Simulation summary

aqueous conversion of [Mo(OH)3(H2O)3]⁺ (distorted octahedral, triplet) to [MoO(OH)(H2O)4]⁺ (octahedral, singlet), balanced by liquid water by PBE0-D3(BJ)/SMD//B3LYP-D4 with no outer waters (remark: not checked against measurements) => standard Gibbs free energy change at 25 °C 23.1 kJ/mol